Simulation summary

monoclinic CsOsC3O3Cl3 (#14) / r²SCAN / occupation n_5p per Cs atom: 6.0 / Cs 5p-band center vs. VBM (occupied states): -6.09 eV / occupation n_5d per Os atom: 6.5 / Os 5d-band center vs. VBM (occupied states): -2.80 eV / occupation n_2p per C atom: 2.1 / C 2p-band center vs. VBM (occupied states): -5.83 eV
ScNbZn17 (R3m) / r²SCAN / occupation n_3d per Sc atom: 2.4 / centre of gravity of the occupied Sc 3d states with respect to the Fermi energy: -1.72 eV / occupation n_4d per Nb atom: 5.1 / centre of gravity of the occupied Nb 4d states with respect to the Fermi energy: -1.93 eV / occupation n_3d per Zn atom: 10 / centre of gravity of the occupied Zn 3d states with respect to the Fermi energy: -8.04 eV
tetragonal Ti3PdC (#140) / r²SCAN / occupation n_3d per Ti atom: 2.8 / centre of gravity of the occupied Ti 3d states with respect to the Fermi energy: -2.13 eV / occupation n_4d per Pd atom: 9.1 / centre of gravity of the occupied Pd 4d states with respect to the Fermi energy: -3.77 eV / occupation n_2p per C atom: 3.5 / centre of gravity of the occupied C 2p states with respect to the Fermi energy: -3.60 eV
Sc2CrTeO8 (Cmmm) / r²SCAN / occupation n_5p per Te atom: 1.2 / Te 5p-band center vs. VBM (occupied states): -6.24 eV / occupation n_2p per O atom: 5.0 / O 2p-band center vs. VBM (occupied states): -3.07 eV
monoclinic Sc8C5 (#12) / r²SCAN / occupation n_3d per Sc atom: 1.7 / occupation n_2p per C atom: 3.5 / centre of gravity of the occupied C 2p states with respect to the Fermi energy: -2.27 eV
ScCo3GeC (P6/mmm) / r²SCAN / occupation n_3d per Sc atom: 1.9 / centre of gravity of the occupied Sc 3d states with respect to the Fermi energy: -2.61 eV / occupation n_3d per Co atom: 7.9 / centre of gravity of the occupied Co 3d states with respect to the Fermi energy: -2.31 eV / occupation n_4s per Ge atom: 1.4 / centre of gravity of the occupied Ge 4s states with respect to the Fermi energy: -10.16 eV
La5Co2Ga (I4/mcm) / r²SCAN / occupation n_5d per La atom: 2.3 / centre of gravity of the occupied La 5d states with respect to the Fermi energy: -1.51 eV / occupation n_4f per La atom: 0.2 / centre of gravity of the occupied La 4f states with respect to the Fermi energy: -1.00 eV / occupation n_3d per Co atom: 7.9 / centre of gravity of the occupied Co 3d states with respect to the Fermi energy: -1.67 eV
trigonal Cs2Tl12O7 (#147) / r²SCAN+rVV10 / occupation n_5p per Cs atom: 5.8 / Cs 5p-band center vs. VBM (occupied states): -8.32 eV / occupation n_6s per Tl atom: 1.6 / Tl 6s-band center vs. VBM (occupied states): -4.11 eV / occupation n_6p per Tl atom: 1.0 / Tl 6p-band center vs. VBM (occupied states): -2.67 eV
Sc4Ni2Cu (R-3m) / r²SCAN / occupation n_3d per Sc atom: 1.9 / centre of gravity of the occupied Sc 3d states with respect to the Fermi energy: -1.79 eV / occupation n_3d per Ni atom: 8.9 / centre of gravity of the occupied Ni 3d states with respect to the Fermi energy: -2.20 eV / occupation n_3d per Cu atom: 9.7 / centre of gravity of the occupied Cu 3d states with respect to the Fermi energy: -3.51 eV
orthorhombic CoHf6N4 (#63) / r²SCAN / occupation n_3d per Co atom: 7.8 / centre of gravity of the occupied Co 3d states with respect to the Fermi energy: -2.30 eV / occupation n_5d per Hf atom: 2.6 / centre of gravity of the occupied Hf 5d states with respect to the Fermi energy: -3.46 eV / occupation n_2p per N atom: 4.1 / centre of gravity of the occupied N 2p states with respect to the Fermi energy: -5.65 eV
Mn3Fe2Sb(PO4)6 (P1) / r²SCAN+U / occupation n_5p per Sb atom: 1.1 / Sb 5p-band center vs. VBM (occupied states): -8.33 eV / occupation n_3p per P atom: 1.0 / P 3p-band center vs. VBM (occupied states): -6.31 eV / occupation n_2p per O atom: 5.0 / O 2p-band center vs. VBM (occupied states): -4.16 eV
CeNiRuGe2 (P4/nmm) / r²SCAN / occupation n_5d per Ce atom: 2.3 / centre of gravity of the occupied Ce 5d states with respect to the Fermi energy: -2.78 eV / occupation n_4f per Ce atom: 1.1 / centre of gravity of the occupied Ce 4f states with respect to the Fermi energy: -0.54 eV / occupation n_3d per Ni atom: 8.9 / centre of gravity of the occupied Ni 3d states with respect to the Fermi energy: -2.11 eV